With r2SCAN+rVV10, we obtain for TlAgHfSe2S (space group P21/m) a V_zz(Tl) of -3.24 ×10²¹ V/m², a (V_xx − V_yy)/V_zz at the Tl site of 0.04, a V_zz(Ag) of -1.79 ×10²¹ V/m², a (V_xx − V_yy)/V_zz at the Ag site of 0.61, a V_zz(Hf) of -8.86 ×10²¹ V/m² and a (V_xx − V_yy)/V_zz at the Hf site of 0.77.
With r2SCAN+rVV10, we obtain for Tl3Sm2ErSe6 (space group C2/m) an average electron effective mass of 0.78 mₑ.
Calculations on Np2ClF6 (space group Immm) with r2SCAN+U yield a N(E_F) of 0.57 per eV per atom.
With r2SCAN, we obtain for K3ReH8 (space group I-42m) an effective mass of conduction electrons within the a–b plane of 2.7 mₑ and a c-axis electron effective mass of 1.1 mₑ.
Calculations on CaAgF6 (space group C2/m) with r2SCAN yield an electron eff. mass (6° off the (100) normal) of 1.2 mₑ, an electron m* at 6° relative to the c axis of 1.9 mₑ and a m_e*[010] of 4.8 mₑ.
With r2SCAN+U, we obtain for MnV3Sb2(PO4)6 (space group P1) a V_zz(Mn) of 4.69 ×10²¹ V/m², a (V_xx − V_yy)/V_zz at the Mn site of 0.07, a Mn NQCC (absolute value) of 37.4 MHz and a frequency of the uppermost Mn NQR line of 11.2 MHz.
Calculations on CsFeI4 (space group Ccce) with r2SCAN+U+rVV10 yield a minimum Fe–I interatomic distance of 2.56 Å and a minimum Cs–I interatomic distance of 3.89 Å.
With r2SCAN, we obtain for CaAg3Ga2 (space group P6/mmm) a R at λ = 450 nm of 69 %, a R at λ = 550 nm of 66 %, a R at λ = 633 nm of 65 % and a R at λ = 650 nm of 65 %.